DFT results

1. galena (PbS), K-on-Pb substitution (KPb): DFT-HSE06 distance between K and its nearest neighbor S in the -1 charge state 3.08 Å, Δr(K) from the lattice site, q = -1 0.00 Å
2. zinc-blende CdS, K-on-Cd substitution (KCd): DD-RSH-CAM distance between K and its nearest neighbor S in the +2 charge state 2.89 Å, Δr(K) from the lattice site, q = +2 1.33 Å, distance between K and its nearest neighbor S in the +1 charge state 2.86 Å, Δr(K) from the lattice site, q = +1 1.56 Å, distance between K and its nearest neighbor S in the -1 charge state 2.82 Å, Δr(K) from the lattice site, q = -1 0.22 Å